{"compound": "scandium tin oxide (ScSnO2)", "space_group": "No. 166", "system": "(01-12)-oriented surface, O termination above ScSn", "method": "r2SCAN", "outer atoms move out from slab middle (O) [Å]": -0.15}
{"compound": "L12 Ti3Hg", "system": "(111)-oriented surface, Ti3Hg termination above Ti3Hg", "method": "r2SCAN", "outer atoms move out from slab middle (Ti) [Å]": -0.06, "outer atoms move out from slab middle (Hg) [Å]": 0.02}
{"compound": "Sr3Pt4Al4", "space_group": "I-43m", "system": "(110) surface, ending in half a plane of Sr over Pt", "method": "r2SCAN", "outer atoms move out from slab middle (Sr) [Å]": -0.31}
{"compound": "SmAgAs2", "space_group": "P4/nmm", "system": "(112) surface, ending in As over Sm", "method": "r2SCAN", "outer atoms move out from slab middle (As) [Å]": 0.15}
{"compound": "chromium rhodium selenide (CrRh2Se4)", "space_group": "No. 12", "system": "(20-1)-oriented surface, Se termination above Rh, Se and Cr", "method": "r2SCAN", "outer atoms move out from slab middle (Se) [Å]": -0.02}
{"compound": "ordered CuTe0.5S1.5", "space_group": "No. 9", "system": "(010)-oriented surface, CuS termination above S", "method": "r2SCAN", "outer atoms move out from slab middle (Cu) [Å]": -0.50, "outer atoms move out from slab middle (S) [Å]": 0.11}
{"compound": "intermetallic GdTl3", "space_group": "No. 221", "system": "(111)-oriented surface, GdTl3 termination above GdTl3", "method": "r2SCAN", "outer atoms move out from slab middle (Tl) [Å]": 0.20, "outer atoms move out from slab middle (Gd) [Å]": -0.14}
{"compound": "intermetallic Ru2NbIn", "space_group": "No. 225", "system": "(111)-oriented surface, half a plane of In termination above Ru", "method": "r2SCAN", "outer atoms move out from slab middle (In) [Å]": 0.06}
{"compound": "LaAsS3", "space_group": "No. 33", "system": "(100)-oriented surface, S (out of AsS) termination above As (out of AsS), La, S, S, S, S, La, AsS, AsS and La", "method": "r2SCAN", "outer atoms move out from slab middle (S) [Å]": 0.05}
{"compound": "Ag2Pd(SO4)2", "space_group": "P-1", "system": "(001) surface, ending in O over AgO", "method": "r2SCAN", "outer atoms move out from slab middle (O) [Å]": 0.01}
{"compound": "intermetallic VCr2Ga", "space_group": "No. 40", "system": "(100)-oriented surface, half a plane of Cr termination above VCrGa, pattern: 1 of 2 that end so", "method": "r2SCAN", "outer atoms move out from slab middle (Cr) [Å]": -0.04}
{"compound": "samarium palladium antimonide (SmPdSb)", "space_group": "No. 194", "system": "(11-24)-oriented surface, SmPdSb termination above SmPdSb", "method": "r2SCAN", "outer atoms move out from slab middle (Sb) [Å]": 0.19, "outer atoms move out from slab middle (Sm) [Å]": -0.18, "outer atoms move out from slab middle (Pd) [Å]": -0.92}